Simulation summary

DFT-r2SCAN gives the (010) surface of M-yttrium niobate (10.9 Å thick) an electron affinity of 3.46 eV.
PBE+D3 predicts that a sheet of Bi4SeTe5 (P2/m) (1 layer) has an electron affinity of 4.31 eV.
vdW-DF predicts that a sheet of WMoS2Se2 (Pm) (2 layers) (remark: doubtful) has an electron affinity of 4.96 eV.
PBE+D3(BJ) gives the (010) surface of orthorhombic ordered Ge0.5Si0.5O2 (Cmmm) (12.3 Å thick) an electron affinity of 5.39 eV.
r²SCAN+D4 gives a sheet of orthorhombic antimony selenide (1-layer slab) an electron affinity of 4.33 eV. Experimentally, Sb2Se3 (Pnma) has an electron affinity of 4.15 eV.
DFT-PBE gives the (0001) surface of trigonal tin dioxide (P3221) (10.6 Å thick) an electron affinity of 5.72 eV. Measurements on SnO2 (P42/mnm) find an electron affinity of 4.9 eV.
DFT-PBE predicts that the (11-20) surface of GaAlN2 (P3m1) (6.3 Å film) has an electron affinity of 3.67 eV.
DFT-PBEsol gives the (11-20) surface of TlInS2-III (P63/mmc) (3.8 Å film) an electron affinity of 3.73 eV.
PBE+D3 predicts that a sheet of Pb3SnI8 has an electron affinity of 3.76 eV.
DFT-PBE gives the (010) surface of TaNbO5 (P21/m) (5.7 Å film) an electron affinity of 3.82 eV.
HSE06@PBE predicts that the (100) surface of α-cristobalite-like CO2 (P41212) (6.0 Å film) has an electron affinity of 2.74 eV.
DFT-PBEsol predicts that the (100) surface of CdHgS2 (Pca21) (7.2 Å film) has an electron affinity of 4.56 eV.
PBE+D3(BJ) gives the (11-20) surface of Cs2O (R-3m) (12.8 Å film) an electron affinity of 1.49 eV. Experimentally, Cs2O (R-3m) has an electron affinity of 0.6 eV.
PBE+rVV10L predicts that a sheet of monoclinic CdZnCl2Br2 (Cm) (1-layer slab) has an electron affinity of 3.67 eV.
vdW-DF-cx gives a sheet of 1T-hafnium disulfide (P-3m1) (4L) an electron affinity of 5.35 eV.
DFT-PBEsol gives the (110) surface of zinc-blende GaN (F-43m) (6.4 Å film) an electron affinity of 4.22 eV. Measurements on GaN (P63mc) find an electron affinity of 4.1 eV.
DFT-PBE predicts that the (11-20) surface of trigonal Al2NP (P3m1) (6.9 Å thick) has an electron affinity of 3.92 eV.
HSE06@PBE gives the (010) surface of monoclinic ordered Mg0.25Zn0.75O (Cm) (6.5 Å thick) an electron affinity of 3.79 eV.
DFT-PBE predicts that a sheet of Cr2ICl5 (remark: doubtful) has an electron affinity of 5.06 eV.
DFT-PBEsol predicts that the (010) surface of monoclinic Ge2BiSbTe5 (Cm) (6.1 Å thick) has an electron affinity of 3.82 eV.
DFT-HSE06 gives a sheet of monoclinic BiSb3Se2Te4 (Cm) (1-layer slab) an electron affinity of 4.18 eV.
PBE+D3(BJ) gives a sheet of CdI2-type tin diselenide (5L) an electron affinity of 5.29 eV. In the lab, SnSe2 (P-3m1) shows an electron affinity of 5.18 eV (n-type).
HSE06@PBE predicts that a (101) film of platinum(II) sulfide (thickness ≈ 9 Å, Se substituted for the outermost S) has an electron affinity of 4.85 eV.
DFT-r2SCAN predicts that the (010) surface of Au2O3 (Fdd2) (12.8 Å film) has an electron affinity of 6.28 eV.
HSE06@PBE predicts that the (100) surface of orthorhombic SnGeSi4 (Imm2) (8.1-Å-thick slab passivated with hydrogen) has an electron affinity of 3.24 eV.
DFT-r2SCAN gives a sheet of SnPtSSe3 (remark: doubtful) an electron affinity of 4.88 eV.
HSE06@PBE predicts that a neutral vacant S site (Va_S) (site 2 of 2) in a sheet of Al4TeSeS2 (supercell of 32 atoms) (remark: doubtful) has an electron affinity of 4.01 eV.
DFT (LDA) gives a sheet of Bi3SbTe6 (Pm) (2 layers) an electron affinity of 4.71 eV.
PBE+D3(BJ) predicts that a sheet of trigonal magnesium alanate (P-3m1) (1-layer slab) has an electron affinity of 3.14 eV.
DFT-HSE06 gives a sheet of orthorhombic MnCrAl2O4Cl4 (Fmm2) (2L) (remark: doubtful) an electron affinity of 6.11 eV.
PBE+D3(BJ) gives a sheet of HfS3 (P21/m) (1 layer) an electron affinity of 4.85 eV.
PBE0@PBE predicts that the (110) surface of orthorhombic Zn3SO2 (Cmc21) (10.4 Å thick) has an electron affinity of 4.15 eV.